Q: What does DFT-r2SCAN give for Sr2CoAu2O6 (I4/mmm)?
A: The largest local magnetic moment (spin contribution) is 2.350 μ_B.

Q: What does DFT-r2SCAN give for KNiSi2O6 (C2/c)?
A: The largest local magnetic moment (spin contribution) is 1.440 μ_B.